Computed values

Task: estimate the r2SCAN meta-GGA result for a substitutional oxygen impurity next to a substitutional oxygen impurity (O(C)–O(C)) in cubic diamond (carbon) (ground-state configuration in each charge state).
Answer: trace of the relaxation volume tensor for q = +1, EF at the VBM 4.5 Å³, relaxation volume for q = +1, EF at the CBM 5.3 Å³, minimum dE_f/dε over defect orientations for biaxial tensile strain in the (001) plane, q = +1, EF at the VBM -292 meV/%, maximum dE_f/dε over defect orientations for biaxial tensile strain in the (001) plane, q = +1, EF at the VBM -89 meV/%, minimum ∂E_form/∂ε over orientations, uniaxial tension along [110] with lateral relaxation, charge state +1, Fermi level at Ev -167 meV/% and maximum strain derivative of the defect formation energy over orientations, uniaxial tension along [110], charge state +1, Fermi level at the VBM 77 meV/%

Task: estimate the HSE06 hybrid DFT result for Cr on Si's site in diamond cubic Si in Fd-3m (in its lowest form at each charge).
Answer: defect relaxation volume for q = 0 5.0 Å³, slope of the defect formation energy versus biaxial strain in the (001) plane (tensile positive) for charge state 0 -39 meV/% and ∂E_form/∂ε for [110] uniaxial loading with free lateral relaxation, tensile strain positive, charge 0 -18 meV/%

Q: What does r2SCAN meta-GGA give for an arsenic atom occupying a nitrogen lattice site (As(N)) in beta-trisilicon tetranitride in P6_3/m (ground-state configuration in each charge state) (remark: not checked against measurements)?
A: The trace of the relaxation volume tensor for q = +2, EF at the VBM is 15.3 Å³, the relaxation volume for q = +2, EF at the CBM is 19.9 Å³, the dΔE_f/dε for (001) in-plane biaxial strain (positive in tension), q = +2, εF = 0 at the VBM is -677 meV/% and the linear coefficient of E_f(ε) for uniaxial stress in the [100] direction, ε > 0 in tension, charge state +2, εF at the VBM is -196 meV/%.

Task: estimate the GGA-PBEsol result for interstitial As in wurtzite AlN in P63mc (in the lowest form on its migration path) (remark: a rival form or path lies close; not checked against measurements).
Answer: trace of the relaxation volume tensor for q = -1, EF at the VBM 23.2 Å³ and relaxation volume for q = -1, EF at the CBM 16.6 Å³

Q: What does r2SCAN meta-GGA give for a silicon atom occupying a lanthanum lattice site next to the hydrogen interstitial (Si(La)–H(i)) in hexagonal lanthanum sesquioxide (ground-state configuration in each charge state) (remark: not checked against measurements)?
A: The trace of the relaxation volume tensor for q = +2, EF at the VBM is 1.9 Å³, the relaxation volume for q = +2, EF at the CBM is 2.5 Å³, the dΔE_f/dε for (001) in-plane biaxial strain (positive in tension), q = +2, εF = 0 at the VBM is 282 meV/%, the minimum ∂E_form/∂ε over orientations, uniaxial tension along [100] with lateral relaxation, charge state +2, Fermi level at Ev is 13 meV/% and the maximum strain derivative of the defect formation energy over orientations, uniaxial tension along [100], charge state +2, Fermi level at the VBM is 75 meV/%.

Q: What does r2SCAN meta-GGA give for a vanadium atom occupying a gallium lattice site in indium gallium zinc oxide in P2/m (ordered cation distribution, stable (not metastable) configuration for each charge state) (remark: not checked against measurements)?
A: The trace of the relaxation volume tensor for q = +2, EF at the VBM is 6.3 Å³, the relaxation volume for q = +2, EF at the CBM is 12.6 Å³, the dΔE_f/dε for (001) in-plane biaxial strain (positive in tension), q = +2, εF = 0 at the VBM is 115 meV/% and the linear coefficient of E_f(ε) for uniaxial stress in the [100] direction, ε > 0 in tension, charge state +2, εF at the VBM is 16 meV/%.

Q: What does GGA-PBEsol give for a sulfur atom occupying an oxygen lattice site next to the oxygen vacancy (S(O)–V(O)) in monoclinic hafnium(IV) oxide in P2_1/c (in the lowest-lying minimum on its diffusion path) (remark: a rival form or path lies close; not checked against measurements)?
A: The trace of the relaxation volume tensor for q = +2, EF at the VBM is 7.5 Å³ and the relaxation volume for q = +2, EF at the CBM is 10.5 Å³.

Task: estimate the GGA-PBEsol result for Co on Rh's site next to a vacancy of Rh in Rh in Fm-3m (in the lowest form on its migration path) (remark: this method missed its lab check).
Answer: V_rel -7.1 Å³

Task: estimate the HSEsol result for Ga on Sn's site next to a vacancy of O in rutile SnO2 in P42/mnm (in its lowest form at each charge) (remark: not checked against measurements).
Answer: trace of the relaxation volume tensor for q = +1, EF at the VBM -3.7 Å³, relaxation volume for q = +1, EF at the CBM 4.9 Å³, dΔE_f/dε for (001) in-plane biaxial strain (positive in tension), q = +1, εF = 0 at the VBM 83 meV/% and linear coefficient of E_f(ε) for uniaxial stress in the [100] direction, ε > 0 in tension, charge state +1, εF at the VBM 17 meV/%

Q: What does RPBE give for a substitutional antimony impurity (Sb(Ir)) in fcc iridium (remark: the same calculation in PBEsol missed its lab check)?
A: The V_rel is 5.5 Å³, the slope of the defect formation energy versus biaxial strain in the (111) plane (tensile positive) is -170 meV/% and the dE_f/dε (uniaxial stress ∥ [100], tensile ε > 0) is -51 meV/%.

Task: estimate the r2SCAN meta-GGA result for an aluminum atom occupying a silicon lattice site (Al(Si)) in 4H-carborundum (ground-state configuration in each charge state) (remark: not checked against measurements).
Answer: defect relaxation volume for q = 0 3.5 Å³, slope of the defect formation energy versus biaxial strain in the (001) plane (tensile positive) for charge state 0 -60 meV/%, strain derivative of the defect formation energy for uniaxial stress along [100] (tensile strain positive), charge state 0, minimum over defect orientations -70 meV/% and highest slope of formation energy vs. tensile strain among defect orientations, uniaxial stress along [100], charge 0 -1 meV/%

Q: What does GGA-PBEsol give for the arsenic interstitial (As(i)) in fluorite calcium difluoride (in the lowest-lying minimum on its diffusion path) (remark: a rival form or path lies close; not checked against measurements)?
A: The trace of the relaxation volume tensor for q = -1, EF at the VBM is 37.2 Å³ and the relaxation volume for q = -1, EF at the CBM is 26.4 Å³.

Q: What does r2SCAN meta-GGA give for H trapped at a vacancy of Al in NbAl3 in I4/mmm (the lowest of the inequivalent Al sites, H next to 2 Nb and 2 Al) (remark: rough, from a coarse k-mesh)?
A: The V_rel is -2.9 Å³.

Q: What does r2SCAN meta-GGA give for Si vacancy in TiSi2 in Cmcm (the 4c Si site whose nearest neighbor is Si at 2.38 Å)?
A: The defect relaxation volume (216-site supercell) is -3.3 Å³ and the shortest vacancy–Si distance is 2.04 Å.

Q: What does RPBE give for a substitutional cobalt impurity (Co(Al)) in face-centered cubic aluminium (remark: the same calculation in PBEsol missed its lab check)?
A: The V_rel is -12.9 Å³, the slope of the defect formation energy versus biaxial strain in the (111) plane (tensile positive) is 66 meV/% and the dE_f/dε (uniaxial stress ∥ [100], tensile ε > 0) is 18 meV/%.

Q: What does r2SCAN meta-GGA give for a substitutional calcium impurity (Ca(W)) in wolfram in Im-3m?
A: The defect relaxation volume (216-site supercell) is 5.2 Å³, the shortest defect–W distance is 2.82 Å and the Bader charge of the Ca defect atom is 1.07 e.

Q: What does r2SCAN meta-GGA give for an indium atom occupying a silicon lattice site (In(Si)) in FeSi-type cobalt monosilicide (remark: not checked against measurements)?
A: The V_rel is 10.1 Å³, the slope of the defect formation energy versus biaxial strain in the (001) plane (tensile positive) is -192 meV/% and the dE_f/dε (uniaxial stress ∥ [100], tensile ε > 0) is -69 meV/%.

Q: What does r2SCAN meta-GGA give for H bound to the V vacancy in vanadium disilicide in P6_222 (H adjacent to 1 V and 2 Si) (remark: rough, from a coarse k-mesh)?
A: The V_rel is -0.1 Å³.

Q: What does DD-r2SCAN give for a boron atom occupying a silicon lattice site next to the oxygen vacancy (B(Si)–V(O)) in hafnium(IV) silicate in I4_1/amd (ground-state configuration in each charge state) (remark: not checked against measurements)?
A: The trace of the relaxation volume tensor for q = +2, EF at the VBM is -1.4 Å³ and the relaxation volume for q = +2, EF at the CBM is 6.4 Å³.

Task: estimate the HSE06 hybrid DFT result for a fluorine atom occupying an oxygen lattice site (F(O)) in bixbyite diindium trioxide in Ia-3 (ground-state configuration in each charge state) (remark: not checked against measurements).
Answer: trace of the relaxation volume tensor for q = +1, EF at the VBM 2.1 Å³, relaxation volume for q = +1, EF at the CBM 8.1 Å³, minimum dE_f/dε over defect orientations for biaxial tensile strain in the (001) plane, q = +1, EF at the VBM -29 meV/%, maximum dE_f/dε over defect orientations for biaxial tensile strain in the (001) plane, q = +1, EF at the VBM -17 meV/%, minimum ∂E_form/∂ε over orientations, uniaxial tension along [110] with lateral relaxation, charge state +1, Fermi level at Ev -20 meV/% and maximum strain derivative of the defect formation energy over orientations, uniaxial tension along [110], charge state +1, Fermi level at the VBM 3 meV/%

Q: What does HSE06 hybrid DFT give for a sulfur atom occupying an oxygen lattice site next to the oxygen vacancy (S(O)–V(O)) in quartz (silicon(IV) oxide) in P3_221 (in the lowest-lying minimum on its diffusion path) (remark: a rival form or path lies close; not checked against measurements)?
A: The defect relaxation volume for q = 0 is 7.5 Å³.

Q: What does r2SCAN meta-GGA give for migration of the boron interstitial in scandium trialuminide in Pm-3m (at the highest-energy saddle point for 3D diffusion, B coordinated by 4 Al and 2 Sc) (remark: rough, from a coarse k-mesh)?
A: The V_rel is 15.1 Å³.

Q: What does DD-r2SCAN give for La on Hf's site next to interstitial H in HfZrO4 in Pc (an ordered alloy, in its lowest form at each charge) (remark: not checked against measurements)?
A: The defect relaxation volume for q = 0 is 15.1 Å³, the slope of the defect formation energy versus biaxial strain in the (001) plane (tensile positive) for charge state 0 is -299 meV/% and the ∂E_form/∂ε for [100] uniaxial loading with free lateral relaxation, tensile strain positive, charge 0 is -93 meV/%.

Task: estimate the r2SCAN meta-GGA result for an antimony atom occupying a silicon lattice site (Sb(Si)) in zinc-blende Si0.5Ge0.5 (ordered alloy, lowest-energy configuration for each charge state) (remark: not checked against measurements).
Answer: trace of the relaxation volume tensor for q = +1, EF at the VBM 13.9 Å³, relaxation volume for q = +1, EF at the CBM 11.1 Å³, dΔE_f/dε for (001) in-plane biaxial strain (positive in tension), q = +1, εF = 0 at the VBM -95 meV/% and linear coefficient of E_f(ε) for uniaxial stress in the [110] direction, ε > 0 in tension, charge state +1, εF at the VBM -46 meV/%

Task: estimate the r2SCAN meta-GGA result for a germanium atom occupying an aluminum lattice site (Ge(Al)) in copper dialuminide in I4/mcm.
Answer: defect relaxation volume (192-site supercell) 1.6 Å³, shortest defect–Cu distance 2.57 Å, distance of the Ge defect atom from the centre of its site 0.06 Å and Bader charge of the Ge defect atom -0.66 e

Task: estimate the RPBE result for a substitutional tungsten impurity (W(Co)) in hcp cobalt metal in P6_3/mmc (remark: this method missed its lab check).
Answer: V_rel 3.7 Å³, slope of the defect formation energy versus biaxial strain in the (001) plane (tensile positive) -78 meV/% and dE_f/dε (uniaxial stress ∥ [100], tensile ε > 0) -22 meV/%

Task: estimate the r2SCAN meta-GGA result for the germanium vacancy (V(Ge)) in quartz-type germanium(IV) oxide (ground-state configuration in each charge state) (remark: depends on the cell's size; not checked against measurements).
Answer: trace of the relaxation volume tensor for q = -2, EF at the VBM -33.4 Å³, relaxation volume for q = -2, EF at the CBM -46.7 Å³, dΔE_f/dε for (001) in-plane biaxial strain (positive in tension), q = -2, εF = 0 at the VBM 160 meV/%, minimum ∂E_form/∂ε over orientations, uniaxial tension along [100] with lateral relaxation, charge state -2, Fermi level at Ev -61 meV/% and maximum strain derivative of the defect formation energy over orientations, uniaxial tension along [100], charge state -2, Fermi level at the VBM 150 meV/%

Q: What does DD-r2SCAN give for an aluminum atom occupying a zirconium lattice site next to the oxygen vacancy (Al(Zr)–V(O)) in monoclinic zirconium(IV) oxide (ground-state configuration in each charge state) (remark: not checked against measurements)?
A: The trace of the relaxation volume tensor for q = +1, EF at the VBM is -3.5 Å³, the relaxation volume for q = +1, EF at the CBM is -3.2 Å³, the dΔE_f/dε for (001) in-plane biaxial strain (positive in tension), q = +1, εF = 0 at the VBM is 176 meV/% and the linear coefficient of E_f(ε) for uniaxial stress in the [100] direction, ε > 0 in tension, charge state +1, εF at the VBM is 36 meV/%.

Task: estimate the r2SCAN meta-GGA result for Sc substituting for Al and paired with an Al self-interstitial in Al2Sc in Fd-3m (lowest-energy configuration found).
Answer: defect relaxation volume (96-site supercell) 34.4 Å³

Task: estimate the r2SCAN meta-GGA result for a cadmium atom occupying a nickel lattice site (Cd(Ni)) in nickel disilicide in Fm-3m (remark: not checked against measurements).
Answer: V_rel 22.8 Å³, slope of the defect formation energy versus biaxial strain in the (001) plane (tensile positive) -141 meV/% and dE_f/dε (uniaxial stress ∥ [100], tensile ε > 0) -42 meV/%

Task: estimate the HSE06 hybrid DFT result for the germanium interstitial (Ge(i)) in β-gallium sesquioxide (in the lowest-lying minimum on its diffusion path) (remark: a rival form or path lies close; not checked against measurements).
Answer: trace of the relaxation volume tensor for q = +2, EF at the VBM 19.6 Å³ and relaxation volume for q = +2, EF at the CBM 34.4 Å³

Task: estimate the DD-r2SCAN result for antisite gallium on the nitrogen sublattice (Ga(N)) in wurtzite gallium mononitride in P6_3mc (ground-state configuration in each charge state) (remark: not checked against measurements).
Answer: defect relaxation volume for q = 0 18.1 Å³, slope of the defect formation energy versus biaxial strain in the (001) plane (tensile positive) for charge state 0 -251 meV/% and ∂E_form/∂ε for [100] uniaxial loading with free lateral relaxation, tensile strain positive, charge 0 -84 meV/%